First-principles data

At the r²SCAN level, H-type La₂Si₂O₇ (001) (#2) shows a surface energy γ of 0.79 J/m2.

At the r2SCAN+rVV10 level, Sc₂YLaTe₆ (#14) shows a density of 5.55 g cm⁻³ and an E_coh per atom of 4.79 eV atom⁻¹.

According to r²SCAN, the V_Cd× defect in TiCd₂O₄ (#227) (at the Cd-rich extreme) has a defect formation energy of 5.01 eV.

At the HSE06 level, Ti₈SrBa₇O₂₄ (#107) shows a smallest vertical energy difference, up to 5 eV, between the electron band and the next band near the conduction band edge in HSE06 of 0.01 eV.